Calculated properties

Compound & Symmetry & Method & Result \\
\hline
monoclinic Fr2Te5 (francium telluride) & C2/m, monoclinic & r²SCAN+rVV10 & mean Bader charge (Fr) 0.77 e; mean Bader charge (Te) -0.31 e \\
orthorhombic LaCu5P3 (lanthanum copper phosphide) & Cmcm, orthorhombic & r²SCAN & mean Bader charge (La) 1.64 e; mean Bader charge (Cu) 0.23 e; mean Bader charge (P) -0.93 e \\
monoclinic Ag2Fe2MnO12P3 & C2/c, monoclinic & r²SCAN+U & mean Bader charge (Ag) 0.73 e; mean Bader charge (Mn) 1.61 e; mean Bader charge (Fe) 1.81 e; mean Bader charge (P) 3.87 e; mean Bader charge (O) -1.53 e \\
Zr2TiNi2Pd2As4 & Pm & r²SCAN & mean Bader charge (Zr) 1.68 e; mean Bader charge (Ti) 1.42 e; mean Bader charge (Ni) -0.14 e; mean Bader charge (Pd) -0.44 e; mean Bader charge (As) -0.90 e \\